| Formula | Space group | Case | Method | Result |
|---|---|---|---|---|
| ZnPt4La | Cmmm | - | hybrid DFT (HSE06) | mean density of states in a window of roughly ±0.4 eV centred on EF 0.329 states/eV per atom |
| MoTaC2 | P-6 | V_Mo⁰ defect (3-fold site), 36 atoms per supercell | DFT (PBEsol) | mean density of states in a window of roughly ±0.4 eV centred on EF 0.334 states/eV per atom |
| AlInAsSb | Pmmn | - | MS-PBEl | mean density of states in a window of roughly ±0.4 eV centred on EF 0.381 states/eV per atom |
| Fe3MnNb4 | Im-3m | - | HISS | mean density of states in a window of roughly ±0.4 eV centred on EF 0.422 states/eV per atom; DOS spin polarization near EF 21.78 %; maximum spin magnetic moment on a single atom 3.383 μ_B |
| Pd6Se7Cl | Pm | close dopant pair | vdW-DF3-opt2 | mean density of states in a window of roughly ±0.4 eV centred on EF 0.589 states/eV per atom |
| γ-MoC | P-6m2 | Pt_Mo defect, site fraction 1/18 | DFT (PBEsol) | mean density of states in a window of roughly ±0.4 eV centred on EF 0.268 states/eV per atom |
| Ni4Sc3Y | R-3m | Sc_Ni⁰ defect (11-fold site), 32 atoms per supercell | DFT (r2SCAN) | mean density of states in a window of roughly ±0.4 eV centred on EF 0.713 states/eV per atom |
| ZnAuZr2 | Fmmm | - | SOGGA | mean density of states in a window of roughly ±0.4 eV centred on EF 0.910 states/eV per atom |
| La2Au3GaAl4 | P-4m2 | Sn substituting for Al (site 2 of 3), 25% Sn | mBEEF | mean density of states in a window of roughly ±0.4 eV centred on EF 0.347 states/eV per atom |
| Pd3AuCu2Sn8 | Pm | - | HSE12s | mean density of states in a window of roughly ±0.4 eV centred on EF 0.321 states/eV per atom |
| ZrPdSn | P63/mmc | neutral Pd vacancy, 36-atom cell | BEEF-vdW | mean density of states in a window of roughly ±0.4 eV centred on EF 0.645 states/eV per atom |
| Ga3ZnZr2 | R-3m | O_i⁰ defect, 24 atoms per supercell | r2SCAN+rVV10 | mean density of states in a window of roughly ±0.4 eV centred on EF 0.391 states/eV per atom |